First-principles data

Within DD-RSH-CAM, Cd2ZnTe3 [Cmc21] is found to have a calculated band gap of 2.01 eV.